| Crystal | Symmetry | Case | Functional | Remark | Result |
|---|---|---|---|---|---|
| Hf₂ZrSe₂Te₄ | No. 156 | - | HSE06+D3(BJ) | - | B_0 37 GPa |
| ordered PbSe₀.₅S₀.₂₅Te₀.₂₅ | No. 8 | +2% [001] uniaxial strain, lateral dimensions fixed | r2SCAN | without LO-TO splitting | ω_max(Γ) 170 cm⁻¹ |
| Mg₂CdC₃N₆ | No. 12 | - | LDA | - | directionally averaged hole effective mass (harmonic mean) 0.957 m0; Γ-point frequency of the computational cell's topmost phonon branch 2146 cm⁻¹; mixing energy relative to MgCN₂ and CdCN₂ in the R-3m structure 4.503 meV/atom |
| HfRhPdCu | Pmmm | - | LDA | doubtful: it includes the strain energy of another functional's geometry | enthalpy of formation -0.74 eV/atom |